Simulation summary

Within PET-OMat-S (machine-learned potential), a neutral Nb vacancy in LaNb2Al4 (I4/mmm) (28-atom cell, from the pure elements) is found to have a formation energy of 2.44 eV. Neutral Ru on the Rh site (next to 12 Rh) in cubic Rh7Ru (No. 225) (32-atom cell, Rh-rich growth conditions) was studied in DFT (PBEsol), where its formation energy equals -0.16 eV. hexagonal CdTa5S12 (No. 189) (near pair) was studied in HISS (remark: doubtful: it includes the strain energy of another functional's geometry), where its pair association energy (negative favors association) equals 1.710 eV. Within r2SCAN meta-GGA, orthorhombic MoW2Nb2Ta (No. 65) is found to have a formation enthalpy of -0.06 eV atom⁻¹. Within HSE06 hybrid DFT, a neutral N vacancy (next to 3 Al and 1 In) in InAlN2 (P3m1) (36-atom cell) is found to have a theoretical largest E_g near the Fermi energy of 2.480 eV and a theoretical energy separation between the highest filled and lowest empty states of 0.000 eV. As measured, Al0.5In0.5N (alloy, wurtzite, P63mc) has an optical gap of 2.56 eV (film, sputtered on sapphire, degenerate n-type 10^20-10^21 cm-3, Burstein-Moss shifted). Within vdW-DF-C09, trigonal Cu4AgNi (No. 164) (remark: doubtful: it includes the strain energy of another functional's geometry) is found to have a formation enthalpy of 0.11 eV atom⁻¹. A neutral Ta vacancy (site 1 of 3) in hexagonal Ta5CN4 (No. 187) (40-atom cell, μ_i = μ_i(pure element)) was studied in r2SCAN meta-GGA, where its formation energy equals 3.97 eV. A neutral H interstitial in Cd2Zn5S7 (R3m) (42-atom cell, from the pure elements) was studied in DFT-LDA (remark: doubtful: it includes the strain energy of another functional's geometry), where its formation energy equals 1.84 eV. LaTiO3 (P-1) was studied in r2SCAN meta-GGA, where its lattice parameter a equals 3.882 Å, its length of lattice vector b equals 5.900 Å and its lattice parameter c equals 6.874 Å. Within HSE06 hybrid DFT, the (100) surface plane of tetragonal AuCo2Hf2 (No. 127) (6.9 Å thick film) is found to have a theoretical bandgap of 0.00 eV. Within TM, neutral Bi on the As site in monoclinic Sc4AsSb2Bi (No. 10) (32-atom cell, μ_i = μ_i(pure element)) (remark: doubtful: it includes the strain energy of another functional's geometry) is found to have a formation energy of 1.13 eV. Sn substituting for In (site 4 of 4) in In7As5Sb2 (I-4m2) (1 in 14) was studied in r2SCAN meta-GGA, where its lattice parameter a equals 4.434 Å, its lattice parameter c equals 43.67 Å, its average nearest-neighbor distance at the 4-coordinate dopant site equals 2.690 Å and its change in average atomic volume equals 1.043 %. Within DFT (PBEsol), the (10-10) surface plane of trigonal In6Au7Sb2 (No. 164) (7.9 Å thick film) is found to have a surface formation energy of 0.58 J m-2. Pb incorporated on the Tl sublattice in monoclinic HCuTlSeO5 (No. 11) (1 out of 4) was studied in HISS (remark: not the ground state), where its theoretical energy separation between the highest filled and lowest empty states equals 0.422 eV, its net spin magnetisation per cell equals 3 Bohr magnetons and its max. atomic spin moment m_s equals 0.817 Bohr magnetons. Within PET-MAD-S 1.6 (machine-learned potential), S incorporated on the I sublattice in tetragonal HgCu2I4 (No. 111) (1 out of 16) is found to have a substitution energy of 0.48 eV. Within HSE06 hybrid DFT, neutral Ag on the Nb site in a sheet of AgNbTaS4 (28 atoms per supercell) is found to have an electronic density of states near the Fermi level (within about 0.4 eV) of 0.315 states/eV per atom. Cu incorporated on the Mn sublattice (next to 2 Fe, 8 Mn and 2 Pt) in tetragonal PtFeMn6 (No. 123) (1 out of 24) was studied in DFT (PBEsol) (remark: doubtful: the cells may be in different spin or electronic states, so their differences needn't come from the stated change), where its electronic density of states near the Fermi level (within about 0.4 eV) equals 1.036 states/eV per atom, its spin polarization ratio near the Fermi energy equals 6.49 %, its net spin magnetisation per cell equals 9.962 Bohr magnetons and its max. atomic spin moment m_s equals 2.291 Bohr magnetons. Within MACE-MPA-0 (machine-learned potential), the (100) surface of SrAuP (I-4m2) (4.3 Å film) is found to have a surface formation energy of 0.70 J m-2. Within r2SCAN meta-GGA, Ru incorporated on the Ca sublattice in tetragonal WCaO4 (No. 88) (with 10% ruthenium) is found to have a net spin magnetisation per cell of 4 Bohr magnetons and a max. atomic spin moment m_s of 3.209 Bohr magnetons. Within DFT (PBEsol), Zn substituting for Na (site 2 of 2) in KNa2BiBr6 (R3) (1 in 6) is found to have a net spin magnetisation per cell of 1 Bohr magnetons and a max. atomic spin moment m_s of 0.298 Bohr magnetons. Within DFT (PBEsol), a neutral Ca vacancy (13-fold site) in trigonal Bi3Ca9N2 (No. 164) (28-atom cell, μ_i = μ_i(pure element)) is found to have a formation energy of 0.80 eV. Sr incorporated on the La sublattice in rhombohedral Al6CuLa2Si4 (No. 166) (1 out of 8) was studied in SG4 (remark: doubtful: it includes the strain energy of another functional's geometry), where its substitution energy equals 0.80 eV. Within HSE06 hybrid DFT, the (11-20) surface plane of trigonal Al5Ni (No. 164) (5.6 Å thick film) (remark: doubtful) is found to have a work function φ of 4.20 eV. Within DFT (PBEsol), a neutral Te vacancy in Hf3Te (P1) (32-atom cell, Hf-rich) is found to have a formation energy of 1.62 eV. Al substituting for Mn in MnTe2 (P-3m1) (1 in 9) was studied in MS-B86bl, where its electronic density of states near the Fermi level (within about 0.4 eV) equals 0.401 states/eV per atom, its spin polarization ratio near the Fermi energy equals 50.82 %, its net spin magnetisation per cell equals 24.58 Bohr magnetons and its max. atomic spin moment m_s equals 3.514 Bohr magnetons. Within r2SCAN meta-GGA, orthorhombic AlZr2 (No. 63) is found to have a compression modulus of 107 GPa. Ta6Co7 (R-3m) was studied in MACE-MPA-0 (machine-learned potential), where its compression modulus equals 221 GPa. A neutral Se vacancy (site 6 of 6) in triclinic BiSb5Se6Te3 (No. 1) (30-atom cell, μ_i = μ_i(pure element)) was studied in PET-MAD-S 1.6+D3(BJ) (machine-learned potential), where its formation energy equals 1.68 eV. The (100) surface of Cd5S3Se2 (Imm2) (8.4 Å film) was studied in HISS, where its ionization potential (IP) equals 6.80 eV. Within MGGAC, a neutral Mn vacancy in monoclinic MnCl4 (No. 15) (30 atoms per supercell) is found to have a net spin magnetisation per cell of 17.01 Bohr magnetons and a max. atomic spin moment m_s of 2.963 Bohr magnetons. triclinic In4Cu4TeSe3S4 (No. 1) was studied in DFT (PBEsol), where its calculated density equals 5.462 g cm⁻³, its average nearest-neighbour interatomic distance equals 2.369 Å, its lattice parameter a equals 6.937 Å, its length of lattice vector b equals 6.944 Å, its lattice parameter c equals 8.055 Å and its average distance from Se to its 4 nearest neighbors equals 2.502 Å. The (100) surface plane of orthorhombic CdPb2S3 (No. 71) (8.0 Å thick film) was studied in DFT (PBEsol), where its ionization potential (IP) equals 4.61 eV.